Calculated properties

| formula | symmetry | case | functional | remark | directionally averaged hole effective mass (harmonic mean) [m₀] |
|---|---|---|---|---|---|
| beta-CdH2O2 | - | ultrathin sheet, 4 layers | DFT-r2SCAN | doubtful | 1.063 |
| Y3Sc2InN6 | Cm | - | DFT-PBEsol | - | 0.391 |
| ordered Cd0.5Hg0.5Br2 | C2/m | ultrathin sheet, 1 layer | PBEsol+D3(BJ) | doubtful | 0.829 |
| KAgIn2Se4 | I-4 | - | DFT-PBE | doubtful | 2.879 |
| NaLiTa2O6 | R3 | - | DFT-PBE | - | 2.417 |
| Al4P2AsSb | Pmm2 | - | PW91 | doubtful | 0.375 |
| ordered ZrGe0.5Si0.5O4 | I-4 | - | r²SCAN+D3(BJ) | - | 1.546 |
| ordered In0.5Ga0.5S0.5Se0.5 | R3m | - | PBE+D3(BJ) | - | 0.249 |